[RPA+rSE@PBEsol//r2SCAN+rVV10] SiCl4 adsorbed on fluorinated rutile SnO2(110) with 4.7 terminal and 4.7 bridging F per nm², intact molecule, surface coverage 0.78 nm^-2 (remark: not checked against measurements; depends on the slab's thickness; at best metastable, as a reacted form is lower in r2SCAN+rVV10): ΔE_ads (negative means binding) = -0.42 eV
[HSE06-D3//r2SCAN+rVV10] SiH2Cl2 adsorbed on fluorinated bixbyite In2O3(111), with 3.4 bridging F per nm², coverage 0.56 per nm², intact (remark: not checked against measurements; partly dissociated, with a bond stretched by over 18%; at best metastable, as a reacted form is lower in r2SCAN+rVV10; a bond of the surface opens): ΔE_ads (negative means binding) = -1.58 eV
[HSE06-D3//r2SCAN+rVV10] H2 adsorbed on bare Cu2O(111), coverage 0.81 per nm², intact (remark: distant slab atoms move, so it may depend on the cell's size; the surface is metastable, as it has a lower form): ΔE_ads (negative means binding) = -0.44 eV
[rev-vdW-DF2//r2SCAN+rVV10] (benzene)(1,3-cyclohexadiene)ruthenium adsorbed on diamond(100)-(2×1), with one H on each dimer atom, intact molecule, surface coverage 0.99 nm^-2 (remark: not checked against measurements): ΔE_ads (negative means binding) = -0.48 eV
[rev-vdW-DF2//r2SCAN+rVV10] SiHCl3/hydroxylated bixbyite Y2O3(111), bridging OH density 3.1 nm⁻², intact molecule, surface coverage 0.52 nm^-2 (remark: not checked against measurements; at best metastable, as a reacted form is lower in r2SCAN+rVV10): ΔE_ads (negative means binding) = -1.88 eV
[optB88-vdW//rev-vdW-DF2] atomic Cl adsorbed on Si-terminated tetragonal MoSi2(112) precovered with 4.0 N(CH3)2 per nm², 1.24 nm² surface supercell (remark: the same calculation in rev-vdW-DF2 missed its lab check on clean surfaces): binding energy to the surface (negative if bound) = -3.62 eV, change in E_ads with respect to the pristine surface (positive = less strongly bound) = 0.14 eV
[HSE06-D3//r2SCAN+rVV10] atomic Br adsorbed on hydroxylated anatase TiO2(001), with 4.7 terminal OH per nm², adsorbate density 0.78 nm^-2 (remark: not checked against measurements; the real surface's reconstruction is left out): ΔE_ads (negative means binding) = -0.51 eV, adsorption energy with respect to 1/2 Br2(g) = 0.64 eV
[HSE06-D3//r2SCAN+rVV10] atomic O adsorbed on fluorinated wurtzite ZnO(0001), with 5.6 bridging F per nm², adsorbate density 0.92 nm^-2 (remark: not checked against measurements; the slab has an unscreened polarization field; a bond of the surface opens): ΔE_ads (negative means binding) = -1.86 eV, adsorption energy with respect to 1/2 O2(g) = 0.86 eV
[optB88-vdW] atomic N adsorbed on bare C54-TiSi2(001), adsorbate density 0.64 nm^-2 (remark: not checked against measurements; may include a relaxation of the slab itself; the thin slab distorts; the surface is metastable, as it has a lower form): ΔE_ads (negative means binding) = -6.85 eV, adsorption energy with respect to 1/2 N2(g) = -1.75 eV
[RPBE-D3//r2SCAN+rVV10] HF on Si(111) whose top Si atoms each carry one H, intact molecule, surface coverage 0.87 nm^-2 (remark: not checked against measurements): ΔE_ads (negative means binding) = -0.11 eV
[rev-vdW-DF2//r2SCAN+rVV10] SiCl4 adsorbed on a clean amorphous Al2O3 surface, intact molecule, surface coverage 0.90 nm^-2 (remark: not checked against measurements; one small patch, and a learned potential made the glass; at best metastable, as a reacted form is lower in r2SCAN+rVV10): ΔE_ads (negative means binding) = -0.56 eV
[r2SCAN+rVV10//rev-vdW-DF2] CH3CH(CH3)OH on Mo(110) precovered with 1.7 ethylbenzene molecules per nm², 1.75 nm² cell, PhEt: ethylbenzene (remark: the same calculation in rev-vdW-DF2 missed its lab check on clean surfaces; the search may have missed a lower arrangement of the layer): binding energy to the surface (negative if bound) = -0.93 eV
[rev-vdW-DF2] MoO2Cl2 adsorbed on bare β-Mo2N(001), coverage 0.69 per nm², intact (remark: the same calculation in r2SCAN+rVV10 missed its lab check; the surface is metastable, as it has a lower form): ΔE_ads (negative means binding) = -5.19 eV
[rev-vdW-DF2] SiMe3(OEt) adsorbed on Co(0001), with a full layer of H in fcc hollows, intact molecule, surface coverage 1.19 nm^-2 (remark: not checked against measurements): ΔE_ads (negative means binding) = -0.51 eV
[ωB97M-V//r2SCAN+rVV10] Al(NMe2)3 adsorbed on hydroxylated monoclinic ZrO2(-111), with 4.5 bridging OH per nm², intact molecule, surface coverage 0.75 nm^-2 (remark: not checked against measurements; counts from the monomer, though the vapour can be largely dimers; a bond of the surface opens): ΔE_ads (negative means binding) = -3.58 eV
[HSE06-D3//r2SCAN+rVV10] HfCp(NMe2)3 adsorbed on bare Ge(100), with buckled dimers (p(2×2)), intact molecule, surface coverage 0.78 nm^-2 (remark: the same calculation in r2SCAN+rVV10 missed its lab check; partly dissociated, with a bond stretched by over 18%): ΔE_ads (negative means binding) = -2.09 eV
[r2SCAN+rVV10] H2S adsorbed on 4H-SiC(0001) with monolayer OH termination of the top Si atoms, intact molecule, surface coverage 1.02 nm^-2 (remark: not checked against measurements; an idealized termination): ΔE_ads (negative means binding) = -0.23 eV
[vdW-DF2] NbF5 adsorbed on bare Cu(111), coverage 1.14 per nm², intact (remark: the same calculation in r2SCAN+rVV10 missed its lab check; counts from the monomer, though the vapour can be largely dimers): ΔE_ads (negative means binding) = -0.29 eV
[ωB97M-V//r2SCAN+rVV10] Hf(NEt2)4 adsorbed on amorphous SiO2 with 4.1 OH per nm², intact molecule, surface coverage 0.34 nm^-2 (remark: the same calculation in r2SCAN+rVV10 missed its lab check; one small patch, and a learned potential made the glass; the surface is metastable, as it has a lower form; at best metastable, as a reacted form is lower in r2SCAN+rVV10): ΔE_ads (negative means binding) = -1.36 eV
[rev-vdW-DF2//r2SCAN+rVV10] SiH4 adsorbed on GaN(10-10) with one OH on each top Ga and one H on each top N, intact molecule, surface coverage 1.01 nm^-2 (remark: not checked against measurements): ΔE_ads (negative means binding) = -0.26 eV
[r2SCAN+rVV10] W(CO)6 on an a-InGaZnO4 surface with an OH density of 6.9 nm⁻², intact molecule, surface coverage 0.86 nm^-2 (remark: not checked against measurements; one small patch, and a learned potential made the glass; the surface is metastable, as it has a lower form): ΔE_ads (negative means binding) = -0.73 eV
[r2SCAN+rVV10//rev-vdW-DF2] AlF adsorbed on W(110) (remark: the same calculation in rev-vdW-DF2 missed its lab check): binding energy to the surface (negative if bound) = -3.21 eV, formation energy (reference species: Al(s), HF(g), H2(g)) = -2.76 eV
[RPBE//rev-vdW-DF2] O3 adsorbed on Ru(10-15) (remark: the same calculation in rev-vdW-DF2 missed its lab check; some starts fell apart, so it may be short-lived): binding energy to the surface (negative if bound) = -3.33 eV, reaction energy of formation from gaseous H2O and gaseous H2 = 5.23 eV
[HSE06-D3//r2SCAN+rVV10] SiH4 on aminated m-HfO2(001) (3.8 bridging NH2 and 3.8 bridging OH per nm²), intact molecule, surface coverage 0.95 nm^-2 (remark: not checked against measurements; the surface is metastable, as it has a lower form): ΔE_ads (negative means binding) = -0.42 eV